1. (100)-oriented RuNi surface (C2/m, no. 12), thickness t = 16.7 Å: DFT-PBEsol near-Fermi-level density of states (DOS, window half-width ≈ 0.2 eV) 1.232 states/eV per atom
2. (010)-oriented MnCoP surface (Pnma, no. 62), thickness t = 6.9 Å: WC near-Fermi-level density of states (DOS, window half-width ≈ 0.2 eV) 0.672 states/eV per atom, near-EF spin polarization -8.59 %, largest on-site spin moment 3.437 Bohr magnetons